CaAg₂PbSSe₃ (#1), pressure: 2 GPa; GGA-PBEsol; distance from selenium to the furthest atom in its first coordination sphere: 3.219 Å; relative volume variation: -4.797 %
PbSrInSbO₆ (#216), lattice fixed to that of PbSrBiSbO₆; HSE; mean nearest-neighbor separation: 2.235 Å; average of the 6 shortest interatomic distances from the In site: 2.215 Å